When VWB₄ in Pmmm, no. 47 is calculated with PET-MAD-S 1.6 (machine-learned potential), the heat of formation is -0.45 eV per atom.
We ran PBEsol+SOC on RuBi2AlO6 in R-3 and found that its total magnetic moment per atom is 0.10 μ_B/atom.